Simulation summary

crystal, symmetry, theory, result
MnTiTe2, P63/mmc, r2SCAN+rVV10, average volume per atom 23.2 Å³ per atom
CuCoO2, P63/mmc, r2SCAN+U, density 6.52 g/cm^3; ΔE vs. competing phases -16 meV per atom
NbV2C2, R-3m, r²SCAN, E_form -0.57 eV atom⁻¹
L12 MnNi3, Pm-3m, r²SCAN, density 8.59 g/cm^3; ΔE vs. competing phases -33 meV per atom; atomisation energy per atom 4.48 eV atom⁻¹; DOS at the Fermi level 0.44 per eV per atom